Computed values

ωB97X-D3(BJ) run on the gas-phase protolysis RhCl(CO)2 + HBr → RhBr(CO)2 + HCl finished: Rh–Cl interatomic distance for the bond that reacts in the first reactant = 2.24 angstrom, Rh–Cl Mayer bond order in the first reactant (reacting bond) = 0.84, q_Hirshfeld(Rh) in the first reactant = 0.27 e, bond distance d(H–Br) (reactant 2, reacting bond) = 1.42 angstrom, second-reactant Mayer bond order for the H–Br bond that undergoes reaction = 0.99
ωB97X-D3(BJ) run on intermediate formed when RhCl(PF3)2 undergoes gas-phase ligand exchange with SiH(CH3)3 to yield RhH(PF3)2 and SiCl(CH3)3, singlet, whose only reacting bonds are the old Rh-Cl and the new Rh-H finished: Rh–Cl separation for the bond that undergoes scission in the reaction = 2.31 angstrom, Mayer bond order of the reaction's scissile Rh–Cl bond = 0.89, Si–H separation for the bond that undergoes scission in the reaction = 2.72 angstrom, Mayer bond order of the reaction's scissile Si–H bond = 0.03, distance between the Rh and H atoms that become bonded in the reaction = 1.58 angstrom, Rh–H Mayer BO (bond made in the reaction) = 0.82